Computed values

| Formula | Symmetry | Theory | Remark | Result |
|---|---|---|---|---|
| rhombohedral Ba₂Rh₂Zn | No. 166 | MACE-MPA-0 (machine-learned potential) | - | elastic constant C44 1.83 GPa; Poisson's ratio (Hill average) 0.298 |
| Hf2RuZn | P4/mmm | PET-MAD-S 1.6 (machine-learned potential) | - | elastic constant C44 58.19 GPa; Poisson's ratio (Hill average) 0.339; longitudinal speed of sound in a polycrystal 4.022 km/s; transverse speed of sound in a polycrystal 1.984 km/s; elastic Debye temperature 256.1 K |
| hexagonal Fe₆BSi₂ | No. 189 | DFT-PBEsol | - | elastic constant C44 148.9 GPa; highest zone-centre vibration of the computed cell 635.6 cm⁻¹; Poisson's ratio (Hill average) 0.304; longitudinal speed of sound in a polycrystal 7.049 km/s; transverse speed of sound in a polycrystal 3.739 km/s; elastic Debye temperature 570.3 K |
| rhombohedral NaAlSnPbO₆ | No. 146 | DFT-PBEsol | - | elastic constant C44 67.82 GPa; highest zone-centre vibration of the computed cell 657.4 cm⁻¹; energy of mixing from NaAlPb2O6 and NaAlSn2O6 in the R3 structure -7.260 meV/atom; Poisson's ratio (Hill average) 0.271; longitudinal speed of sound in a polycrystal 5.811 km/s; transverse speed of sound in a polycrystal 3.257 km/s |
| rhombohedral AcCuF₆ | No. 166 | SevenNet-0 (machine-learned potential) | - | elastic constant C44 19.88 GPa; Poisson's ratio (Hill average) 0.375; longitudinal speed of sound in a polycrystal 4.587 km/s; transverse speed of sound in a polycrystal 2.051 km/s; elastic Debye temperature 293.5 K |
| rhombohedral Cd₂HgO₃ | No. 166 | MACE-MPA-0 (machine-learned potential) | - | elastic constant C44 6.85 GPa; Poisson's ratio (Hill average) 0.409 |
| tetragonal YbNbO₄ | No. 141 | DFT-PBEsol | - | elastic constant C44 20.68 GPa; Poisson's ratio (Hill average) 0.378; longitudinal speed of sound in a polycrystal 5.490 km/s; transverse speed of sound in a polycrystal 2.435 km/s; elastic Debye temperature 341.2 K |
| MnFe3Ni | R3m | MEAM (force field) | - | elastic constant C44 40.66 GPa; Poisson's ratio (Hill average) 0.364; longitudinal speed of sound in a polycrystal 5.434 km/s; transverse speed of sound in a polycrystal 2.514 km/s; elastic Debye temperature 370.8 K |
| WPt3Cu2 | P4/mmm | EAM (force field) | doubtful: it relaxed to a cell whose proportions differ from the given one's by over 8% | elastic constant C44 75.91 GPa; Poisson's ratio (Hill average) 0.378; longitudinal speed of sound in a polycrystal 3.841 km/s; transverse speed of sound in a polycrystal 1.701 km/s; elastic Debye temperature 236.7 K |
| rhombohedral LaRu₂NiGa₄ | No. 166 | SevenNet-l3i5 (machine-learned potential) | - | elastic constant C44 38.03 GPa; Poisson's ratio (Hill average) 0.370; longitudinal speed of sound in a polycrystal 4.526 km/s; transverse speed of sound in a polycrystal 2.057 km/s; elastic Debye temperature 268.6 K |
| Pd5Sn | R32 | PET-MAD-S 1.6 (machine-learned potential) | - | elastic constant C44 28.32 GPa; Poisson's ratio (Hill average) 0.382; longitudinal speed of sound in a polycrystal 4.199 km/s; transverse speed of sound in a polycrystal 1.836 km/s; elastic Debye temperature 246.2 K |
| rhombohedral Ba₄Zn₂In | No. 166 | PET-OMAD-S (machine-learned potential) | - | elastic constant C44 10.07 GPa; Poisson's ratio (Hill average) 0.259; longitudinal speed of sound in a polycrystal 2.390 km/s; transverse speed of sound in a polycrystal 1.363 km/s; elastic Debye temperature 133.9 K |
| MgHgI2 | R-3m | DFT-PBEsol | - | elastic constant C44 -0.68 GPa |
| hexagonal La₃RhPt₂Sn₃ | No. 189 | PET-MAD-S 1.6 (machine-learned potential) | - | elastic constant C44 48.42 GPa; Poisson's ratio (Hill average) 0.293; longitudinal speed of sound in a polycrystal 3.781 km/s; transverse speed of sound in a polycrystal 2.045 km/s; elastic Debye temperature 236.6 K |
| Ti3Cu2AgS8 | R-3m | PET-MAD-S 1.6 (machine-learned potential) | - | elastic constant C44 20.37 GPa; highest zone-centre vibration of the computed cell 366.6 cm⁻¹; energy of mixing from Ti3Cu3S8 and Ti3Ag3S8 in the R-3m structure 3.858 meV/atom; Poisson's ratio (Hill average) 0.347; longitudinal speed of sound in a polycrystal 5.567 km/s; transverse speed of sound in a polycrystal 2.696 km/s |
| cubic Fe₇InC₂ | No. 225 | DFT-PBEsol | - | elastic constant C44 43.90 GPa; highest zone-centre vibration of the computed cell 717.8 cm⁻¹; largest spin moment on one atom 3.131 μB; Poisson's ratio (Hill average) 0.373; longitudinal speed of sound in a polycrystal 6.374 km/s; transverse speed of sound in a polycrystal 2.869 km/s |
| rhombohedral BaPdNiZn | No. 160 | SevenNet-0 (machine-learned potential) | - | elastic constant C44 11.01 GPa; Poisson's ratio (Hill average) 0.326; longitudinal speed of sound in a polycrystal 3.380 km/s; transverse speed of sound in a polycrystal 1.718 km/s; elastic Debye temperature 201.7 K |
| tetragonal Zr₂TiGe₂ | No. 127 | PET-MAD-S 1.6 (machine-learned potential) | - | elastic constant C44 81.82 GPa; Poisson's ratio (Hill average) 0.227; longitudinal speed of sound in a polycrystal 5.545 km/s; transverse speed of sound in a polycrystal 3.295 km/s; elastic Debye temperature 410.7 K |
| tetragonal MgLi₂SiS₄ | No. 121 | PET-OMat-S (machine-learned potential) | - | elastic constant C44 23.75 GPa; Poisson's ratio (Hill average) 0.297; longitudinal speed of sound in a polycrystal 6.030 km/s; transverse speed of sound in a polycrystal 3.239 km/s; elastic Debye temperature 394.6 K |
| LaNi4Ge2 | I4/mcm | MACE-MPA-0 (machine-learned potential) | - | elastic constant C44 34.17 GPa; Poisson's ratio (Hill average) 0.368; longitudinal speed of sound in a polycrystal 4.603 km/s; transverse speed of sound in a polycrystal 2.104 km/s; elastic Debye temperature 285.7 K |
| tetragonal MnPt₇Ge₂ | No. 139 | MACE-MPA-0 (machine-learned potential) | - | elastic constant C44 63.97 GPa; Poisson's ratio (Hill average) 0.369; longitudinal speed of sound in a polycrystal 3.982 km/s; transverse speed of sound in a polycrystal 1.817 km/s; elastic Debye temperature 241.0 K |
| hexagonal SrPd₂Al | No. 194 | PET-OMAD-S (machine-learned potential) | - | elastic constant C44 20.74 GPa; Poisson's ratio (Hill average) 0.299; longitudinal speed of sound in a polycrystal 3.831 km/s; transverse speed of sound in a polycrystal 2.052 km/s; elastic Debye temperature 246.1 K |
| trigonal Sc₃Pd₂Cu | No. 164 | MACE-MPA-0 (machine-learned potential) | - | elastic constant C44 34.27 GPa; Poisson's ratio (Hill average) 0.321; longitudinal speed of sound in a polycrystal 4.663 km/s; transverse speed of sound in a polycrystal 2.394 km/s; elastic Debye temperature 305.0 K |
| tetragonal Mg₂Ru₂Sn | No. 127 | MACE-MPA-0 (machine-learned potential) | - | elastic constant C44 42.73 GPa; Poisson's ratio (Hill average) 0.327; longitudinal speed of sound in a polycrystal 4.748 km/s; transverse speed of sound in a polycrystal 2.405 km/s; elastic Debye temperature 304.6 K |
| tetragonal MgTl₂SiTe₄ | No. 121 | PET-OMAD-S (machine-learned potential) | - | elastic constant C44 10.47 GPa; Poisson's ratio (Hill average) 0.285; longitudinal speed of sound in a polycrystal 2.379 km/s; transverse speed of sound in a polycrystal 1.305 km/s; elastic Debye temperature 139.1 K |
| rhombohedral CsRbO | No. 160 | SevenNet-l3i5 (machine-learned potential) | - | elastic constant C44 0.51 GPa; Poisson's ratio (Hill average) 0.305 |
| rhombohedral Sn₃S₄Se₂ | No. 146 | MACE-MPA-0+D3(BJ) (machine-learned potential) | - | elastic constant C44 11.63 GPa; Poisson's ratio (Hill average) 0.240 |
| tetragonal Ti₂TaGe₂ | No. 127 | PET-OMat-S (machine-learned potential) | - | elastic constant C44 97.71 GPa; Poisson's ratio (Hill average) 0.248; longitudinal speed of sound in a polycrystal 5.602 km/s; transverse speed of sound in a polycrystal 3.242 km/s; elastic Debye temperature 422.7 K |
| tetragonal Fr₅HF₄ | No. 87 | PET-MAD-S 1.6 (machine-learned potential) | - | elastic constant C44 8.30 GPa; Poisson's ratio (Hill average) 0.316; longitudinal speed of sound in a polycrystal 2.324 km/s; transverse speed of sound in a polycrystal 1.205 km/s; elastic Debye temperature 128.9 K |
| tetragonal BaMg₂AuZn | No. 107 | PET-OMat-S (machine-learned potential) | - | elastic constant C44 19.88 GPa; Poisson's ratio (Hill average) 0.348; longitudinal speed of sound in a polycrystal 3.120 km/s; transverse speed of sound in a polycrystal 1.508 km/s; elastic Debye temperature 170.1 K |
| tetragonal ZrCoBC | No. 129 | SevenNet-0 (machine-learned potential) | - | elastic constant C44 48.33 GPa; Poisson's ratio (Hill average) 0.364; longitudinal speed of sound in a polycrystal 6.931 km/s; transverse speed of sound in a polycrystal 3.205 km/s; elastic Debye temperature 486.0 K |
| rhombohedral Co₃PdNi | No. 160 | EAM (force field) | - | elastic constant C44 51.62 GPa; Poisson's ratio (Hill average) 0.346 |